Simulation summary

Within r²SCAN+rVV10 with HSE06 band edges, the monoclinic B₄C (010)/rhombohedral Ca₂AsI (101̄4) heterointerface is found to have an Ev(film) - Ev(substrate) of -0.74 eV and an Ec(film) - Ec(substrate) of 0.94 eV.
Experimentally, the interface of GaAs with ZnSnP2 has a valence band offset of 0.13 eV (in size, staggered gaps) and a conduction band offset of 0.03 eV (GaAs's edge is the higher, staggered gaps). the tetragonal ZnSnP₂ (110)/cubic GaAs (110) heterointerface was studied in DFT-HSE06 (remark: not checked against measurements), where its Ev(film) - Ev(substrate) equals -0.32 eV and its Ec(film) - Ec(substrate) equals 0.06 eV.
Within r²SCAN+rVV10, Ru (0001) bonded to La₂SiO₅ (1̄01) (X1 oxyorthosilicate type) is found to have an interfacial separation of 2.05 Å.
IrGa/GaSb (001) was studied in r²SCAN with HSE06 band edges (remark: this method failed its lab check), where its n-type Schottky barrier height equals 0.32 eV and its p-type Schottky barrier height equals 0.22 eV.
crystalline Mo3NbC4 on amorphous ZrO2 was studied in DFT-r2SCAN (remark: a learned potential made the glass), where its work function of the metal surface exposed by separating the interface equals 3.987 eV and its unrelaxed Wad equals 1.450 J/m^2.
When CuBr (F-43m) is measured, the band gap is 3.08 eV. copper(I) bromide (F4̄3m) was studied in dielectric-dependent hybrid r²SCAN, where its computed band gap Eg with spin–orbit coupling (SOC) equals 2.70 eV.
AlSb/Ga0.5Al0.5Sb on a (001) Ga0.5Al0.5Sb substrate was studied in HSE06 with spin–orbit coupling, where its Ec(second layer) - Ec(first layer) equals -0.085 eV, its Ev(first layer) - Ev(second layer) equals -0.226 eV, its computed band gap Eg of the first layer equals 1.500 eV and its computed band gap Eg of the second layer equals 1.190 eV.
Fddd TiSi2(001) on I4/mcm CsN3(110) was studied in r²SCAN+rVV10, where its minimum distance across the interface d_min equals 2.05 Å and its interface dipole equals 2.73 eV.